DFT results

Crystal  Case  Theory  Shortest Ni-Si distance from the solute [Å]  Shortest Ni-Co distance from the solute [Å]  Bader charge of the Ni solute [e]  Hirshfeld magnetic moment of the Ni solute [μB]  Voronoi volume of the Ni solute [Å³]
C1 (CaF2-type) CoSi₂ with Ni substituted on Si sites at the Σ11 (113)[11̄0] symmetric tilt grain boundary  lowest-energy site, one solute atom per 0.94 nm²  r2SCAN  2.15  2.35  -0.48  0.00  11.7